tetragonal Pb₂AlTaO₆ [#123], (001) in-plane biaxial strain of -0.5% | PBE | lowest Γ-point phonon frequency excluding acoustic modes (imaginary reported as negative): 24.48 cm-1 | ε∞ (isotropic average): 6.582 | mean long-wavelength refractive index: 2.565
rhombohedral Sn₂Pb₃Ge₅ [#160] | PET-OMAD-S (machine-learned potential) | lowest Γ-point phonon frequency excluding acoustic modes (imaginary reported as negative): 15.97 cm-1